Calculations on a neutral Cs vacancy in CsGdS2 (space group P63/mmc) (32-atom cell) with B3PW91 yield a calculated HOMO-LUMO gap of 0.000 eV, a net magnetic moment of the simulation cell (spin only) of 55 μB and a largest local magnetic moment (spin contribution) of 6.853 μB. With HSE03, we obtain for InGaAs2 (space group R3) a calculated HOMO-LUMO gap of 0.046 eV. With DFT-PBEsol, we obtain for an As-for-S substitution (site 1 of 6) in ordered Cd<sub>0.125</sub>Zn<sub>0.875</sub>S<sub>0.75</sub>Se<sub>0.25</sub> (space group Cm) (substituted fraction x = 1/12) a calculated HOMO-LUMO gap of 0.000 eV. Calculations on AuKTe (space group P6<sub>3</sub>/mmc) with r2SCAN+rVV10 yield a calculated HOMO-LUMO gap of 0.000 eV.